gaseous IrF4, name: iridium tetrafluoride by ωB97M-V//ωB97X-D3(BJ) -> change in anion energy upon geometry optimization from the neutral structure -0.28 eV